Calculated properties

Task: estimate the RPBE//r²SCAN+rVV10 result for the reaction Al* + 3 F* + HI(g) → Al vacancy + AlF2I(g) + HF(g) at a top Al atom (originally bonded to 6 F) on sixfold-coordinated site on the α-AlF3 (01-12) surface (1.92 nm² supercell) (remark: r2SCAN+rVV10 missed its lab check on which materials etch).
Answer: overall reaction energy, normalised to the number of atoms removed 3.59 eV

Task: estimate the rev-vdW-DF2//r²SCAN+rVV10 result for the reaction Zr* + 4 F* + 3 CF3COOH(g) → Zr vacancy + ZrF(CF3COO)3(g) + 3 HF(g) at a top Zr atom (originally bonded to 6 F; already out on the surface, 6.4 Å from its lattice site) on F-covered monoclinic ZrO2(-111), 18.0 F atoms/nm² (after surface restructuring, in a cell of 1.33 nm²) (remark: r2SCAN+rVV10 missed its lab check on which materials etch; the surface has many rebuilt forms, and lower ones may exist; the surface is metastable, as it has a lower form).
Answer: overall reaction energy, normalised to the number of atoms removed 2.76 eV

Task: estimate the HSE06-D3(BJ)//r²SCAN+rVV10 result for the reaction Hf* + 4 F* + 4 Al(CH3)3(g) → Hf vacancy + Hf(CH3)4(g) + 4 AlF(CH3)2(g) at a top Hf atom (originally bonded to 6 F) on HfF4 surface with (-111) orientation (1.78 nm² supercell) (remark: r2SCAN+rVV10 missed its lab check on which materials etch).
Answer: overall reaction energy, normalised to the number of atoms removed 3.98 eV

Q: What does RPBE//r²SCAN+rVV10 give for the reaction Sc* + 3 F* + NMe3(g) → Sc vacancy + ScF3(NMe3)(g) at a top Sc atom (originally bonded to 5 F) on fivefold-coordinated site on ScF3(100) (1.62 nm² supercell) (remark: not checked against measurements; includes a rearrangement of the surface; the vacancy's form may be peculiar to r2SCAN+rVV10)?
A: The overall reaction energy, normalised to the number of atoms removed is 3.43 eV.